Computed values

SnN₂ (No. 205) by r2SCAN-L → volume 11.1 Å³/atom
Ru3Al2Sn (P-3m1), on the lattice of Fe3Al2Sn by PBEsol → density of states within about 0.2 eV of the Fermi level 0.539 states/eV per atom
ordered Si₀.₅Ge₀.₅ (No. 156) by GFN1-xTB (tight binding) → volume 23.1 Å³/atom
W₅Mo₄ (No. 164), on the lattice of Ta4W5 by PET-OMat-S (machine-learned potential) → lowest optical phonon at the zone centre (negative if imaginary) 105.3 cm⁻¹
Ir₂WNb (No. 47) by r2SCAN → density of states within about 0.2 eV of the Fermi level 0.639 states/eV per atom, mean Fermi velocity 6.139 10⁵ m/s, Drude plasma energy (mean over directions) 7.639 eV, resistivity times mean free path, ρλ (mean over directions) 6.583 10⁻¹⁶ Ω m²
Co4As2P2SeS3 (P1) by PBEsol (remark: doubtful) → hole mass (harmonic mean over directions) 0.464 m_e
CoPt3 (C2/m) by r2SCAN (remark: without LO-TO splitting) → top optical phonon 211 cm-1
ordered Sc₀.₅Al₀.₅N (No. 166), at 7.5 GPa by r2SCAN → change in volume -2.925 %
TiAg₄GeS₆ (No. 1) by PBEsol → shear modulus (Hill average) 12.50 GPa, Young's modulus (Hill average) 34.99 GPa, highest zone-centre vibration of the computed cell 444.7 cm⁻¹, energy of mixing from Ag2GeS3 and Ag2TiS3 in the Cc structure -4.784 meV/atom, Poisson's ratio (Hill average) 0.399, longitudinal speed of sound in a polycrystal 3.943 km/s
SnAuV₄C₂ (No. 187) by PET-OMAD-S (machine-learned potential) → shear modulus (Hill average) 79.18 GPa, Young's modulus (Hill average) 206.6 GPa, elastic constant C11 277.3 GPa, elastic constant C12 115.1 GPa, elastic constant C13 128.0 GPa, elastic constant C33 288.6 GPa
ordered SrPb₂Sb₁.₅As₀.₅ (No. 8) by PBEsol → highest zone-centre vibration of the computed cell 151.9 cm⁻¹
W₂AlC₂ (No. 71) by HSE12s+SOC → volume 11.3 Å³/atom